First-principles data

r2SCAN+rVV10 predicts that tetragonal V$_{7}$Cr (No. 115) has a density of states N(E) averaged over approximately E$_{F}$ ± 0.4 eV of 1.170 states/eV per atom and a mixing energy relative to Cr and V in the Pm$\bar{3}$n structure of -0.494 meV atom⁻¹. LDA gives tetragonal BaPdTe (No. 109) (remark: doubtful: it includes the strain energy of another functional's geometry) a formation enthalpy of -1.16 eV/atom. r2SCAN gives rhombohedral BaCa$_{3}$Ge$_{8}$ (No. 155) an atomic volume of 24.7 Å³ per atom. PET-MAD-S 1.6 (machine-learned potential) gives orthorhombic CdHgSTe (No. 25) (+1.6% (001) biaxial strain) (remark: without LO-TO splitting) a highest-frequency Γ mode without LO–TO splitting of 251 cm-1. r2SCAN predicts that rhombohedral BaAl$_{2}$TiO$_{6}$ (No. 148) has a formation enthalpy of -3.27 eV/atom. LDA predicts that LiAgGa2S4 (I-42m) (-1.2% biaxial strain in the (001) plane) has an energy relative to the unstrained structure of 1.581 meV atom⁻¹ and a ⟨σ$_{∥}$⟩ (tension positive) of -1.090 GPa. PBEsol predicts that rhombohedral MgZnAl$_{4}$O$_{8}$ (No. 160) has a calculated energy gap of 3.86 eV. PET-MAD-S 1.6 (machine-learned potential) predicts that cubic VRh$_{3}$ (No. 221) (under uniaxial strain of +2.4% in the [001] direction, other dimensions fixed) has a softest optical mode frequency at q = 0 (negative if unstable) of 114.4 cm-1.